First-principles data

LAK on r²SCAN geometries gives an O atom (bonded to 1 In and 2 Ga at 1.85 to 2.16 Å) (the lower in coupling of 2 such) in amorphous InGaO_x (In/Ga = 1/2) (sample 6, generated by quenching, no defect introduced) (remark: such values missed their lab check; a learned potential made the glass) a ¹⁷O quadrupolar coupling constant C_Q of 3.06 MHz.
HISS predicts that HfO2/GaAs(110) interface with a nearby arsenic vacancy (interface 1 (HfO2 on the upper (110) face of GaAs), 5.0 Å into GaAs, bonded to 4 Ga) (remark: one site in one model; shallow levels aren't counted; the defect moves or rebonds away from this site) has a preferred charge state in the p-type limit (Fermi level at the GaAs VBM) of 3 e and a thermodynamically stable charge state at EF = E_CBM in GaAs of -3 e.
r²SCAN+rVV10 gives the band of the symmetric N-H stretch of hydrogen-bonded NH2 bonded to Si (one mode per cell) at the reacting site after the step N-H* + MoF6 → N-MoF5* + HF on β-Si3N4(0001) with 6.0 NH2 and 6.0 NH per nm² (1.5 nm² cell) (remark: other bonds also changed, which the equation doesn't show; the product may have lower forms) a hydrogen-bond length from H to F or N of 2.38 angstrom.
r²SCAN ΔSCF on r²SCAN+rVV10 geometries predicts that an O atom (in ClMoO2; bonded to Mo, and to Ga of the surface) of reacted MoO2Cl2 (split into ClMoO2 (on Ga and O) and Cl (on Ga)) on beta-Ga2O3 (010) (clean surface) (surface concentration Γ = 0.73 nm⁻²) (remark: not checked against measurements; the surface is metastable, as it has a lower form; other products may be lower) has an O 1s binding energy shift relative to O bonded to Mo in gas-phase MoO2Cl2 of -1.40 eV, an initial-state term of ΔEB(O 1s) relative to O attached to Mo in MoO2Cl2 gas of -0.12 eV and a screening contribution to the O 1s binding energy shift with respect to O bound to Mo in gaseous MoO2Cl2 of -1.28 eV.
r²SCAN predicts that Sc/V-codoped HfO2 in the antipolar Pbca phase, 3.12 cation% Sc and 3.12 cation% V (fully relaxed, single Hf30ScVO64 SQS) (remark: not checked against measurements) has a short lattice constant of the pseudocubic cell of 4.994 angstrom, an intermediate-length cell edge in the pseudocubic setting of 5.055 angstrom and a long-axis lattice parameter of the pseudocubic cell of 5.219 angstrom.
r²SCAN predicts that a non-defective Hf-O bond near the HfO2-on-Si(001) interface (1.7 Å into the amorphous HfO2 from interface 1, the upper (001) face of Si against HfO2, total charge 0, reaction: among the atoms of Hf-O + HF, a step that breaks Si-O, O-Hf, O-H and Hf-F and forms Si-F, O-H and O-Hf) (remark: one path at one site in one model; an end point may not be fully relaxed; not checked against measurements) has an energy of the reaction-path starting point relative to the neutral site and HF at infinite separation of -0.88 eV and a FS energy referenced to the separated reactants, neutral site and gas-phase HF of 0.61 eV.
r²SCAN-D4//ωB97X-D3(BJ) predicts that the gas-phase insertion MoCp2Cl2 + SiF2 → Mo(SiClF2)Cp2Cl (remark: the same calculation in ωB97M-V missed its lab check on transition metals' reaction enthalpies) has a 298 K reaction enthalpy of -267.5 kJ/mol.
LAK on r²SCAN geometries predicts that Pb-substituted ZnO (P63mc, Zn-site dopant fraction 6.25%, dopant concentration 2.6×10²¹ cm⁻³) (regularly spaced neutral dopants, constrained to the pristine r2SCAN cell, no SO coupling) (remark: not checked against measurements) has a doped-to-undoped conduction band velocity ratio at the filling level for one electron per dopant, corrected for supercell band folding of 0.88, an unfolded conduction-band spectral weight at the Fermi level expected for one electron per dopant of 62 %, a fraction of conduction-band weight on lead at the level one electron per dopant would fill to of 9.5 % and a percentage contribution of the replaced atom to the undoped conduction band, at the level it would fill to if each dopant gave one electron of 2.7 %.
r²SCAN+rVV10 on rescaled r²SCAN geometries predicts that P trapped at a vacancy of C in TaC (Fm-3m) (P next to 6 Ta) (remark: not checked against measurements; the small cell strains the interstitial, raising its energy) has an interstitial P–vacancy binding energy without zero-point correction (positive = attractive) of 5.61 eV and an energy released when the vacancy captures an interstitial P atom (positive if exothermic, with r²SCAN zero-point correction) of 5.61 eV.
HSE gives hydrogen interstitial defect in a-In-Mg-O, In/Mg = 5/1 (3-site average, local environment 1 In + 1 Mg) (remark: a learned potential made the glass; probably too shallow; leaves out levels buried in the valence band) a Kohn-Sham eigenvalue of the occupied H state minus E_CBM (q = -1) of -1.53 eV.
HSE06 on r²SCAN geometries predicts that an interstitial Ta impurity in hydrogenated silicon nitride dielectric (amorphous SiN:H, [H] = 20 at.%) (mean over the most stable site of each cell) (remark: not checked against measurements; the glass is a bond-switching model) has a charge-state transition level (2+/+) referenced to the VBM of 1.26 eV and a charge-state transition level (+/0) referenced to the VBM of 2.77 eV.
binary-encounter-Bethe (BEB) theory on G0W0 levels//ωB97X-D3(BJ) predicts that gaseous CoBr (name: cobalt monobromide) (remark: not checked against measurements) has a total cross section for ionization by electron impact at 10 eV of 0.202 Å², a total cross section for ionization by electron impact at 12 eV of 0.888 Å², a total cross section for ionization by electron impact at 15 eV of 2.07 Å², a total cross section for ionization by electron impact at 20 eV of 3.64 Å², a total cross section for ionization by electron impact at 30 eV of 5.72 Å² and a total cross section for ionization by electron impact at 50 eV of 7.55 Å².